DFT results

| formula | system | theory | remark | result |
|---|---|---|---|---|
| 4-atom iron nucleus on the clean RuAl(110) surface | lowest-energy isomer identified, without surface reaction | r2SCAN+rVV10 | this method missed its lab check; the program warned about an electronic state; the slab's magnetism may be an artefact | energy released per atom when isolated adatoms aggregate into the cluster (positive if exothermic) 0.15 eV; binding energy of one atom to the rest of the adsorbed cluster, relative to an isolated adatom (positive if bound) 0.31 eV; E_f/atom, referenced to the bulk metal 0.58 eV; average binding energy per atom of the supported cluster, free-atom reference (positive = bound) 4.31 eV; energy cost of dividing into two surface-bound clusters with 2 and 2 atoms 0.30 eV |
| 4-atom Sn nanocluster on the (101) face of α-cristobalite SiO2 carrying 2.4 Me3SiO groups/nm² and 2.4 OH groups/nm² | lowest-energy isomer identified, without surface reaction | HSE06+D3(BJ)//r2SCAN+rVV10 | the same calculation in r2SCAN+rVV10 missed its lab check; an atom lies within the surface; may include a change of the surface itself; includes the cost of raising sunken adatoms to the surface | energy released per atom when isolated adatoms aggregate into the cluster (positive if exothermic) 1.66 eV |
| supported Nb_6 cluster on bare c-TaN(100) with a distorted substrate | lowest-energy isomer identified, without surface reaction | r2SCAN+rVV10 | this method missed its lab check; rests on an intact structure that is metastable against reacting with the surface; the slab's magnetism may be an artefact; a soft, vacancy-free slab, unlike the real crystal | energy released per atom when isolated adatoms aggregate into the cluster (positive if exothermic) 1.71 eV; binding energy of one atom to the rest of the adsorbed cluster, relative to an isolated adatom (positive if bound) 2.66 eV; E_f/atom, referenced to the bulk metal 0.94 eV; average binding energy per atom of the supported cluster, free-atom reference (positive = bound) 5.82 eV; energy cost of dividing into two surface-bound clusters with 4 and 2 atoms 2.38 eV; energy cost of dividing into two surface-bound clusters with 3 and 3 atoms 3.63 eV |
| Pd 5-mer on Si(111) with a complete CH3 termination of one CH3 on every top Si atom | lowest-energy isomer identified, without surface reaction | r2SCAN+rVV10 | this method missed its lab check; may include a change of the surface itself; an atom lies within the surface; the lowest form lies wholly beneath the top layer; rests on an intact structure that is metastable against reacting with the surface; the flat form isn't level | energy released per atom when isolated adatoms aggregate into the cluster (positive if exothermic) 0.20 eV; binding energy of one atom to the rest of the adsorbed cluster, relative to an isolated adatom (positive if bound) -0.27 eV |
| Bi6 cluster adsorbed on monolayer MoTe2 | lowest-energy isomer identified, without surface reaction | DFT-PBEsol | the same calculation in r2SCAN+rVV10 missed its lab check | energy released per atom when isolated adatoms aggregate into the cluster (positive if exothermic) 2.02 eV; binding energy of one atom to the rest of the adsorbed cluster, relative to an isolated adatom (positive if bound) 2.46 eV; average binding energy per atom of the supported cluster, free-atom reference (positive = bound) 2.48 eV; energy cost of dividing into two surface-bound clusters with 4 and 2 atoms 1.53 eV; energy cost of dividing into two surface-bound clusters with 3 and 3 atoms 2.48 eV |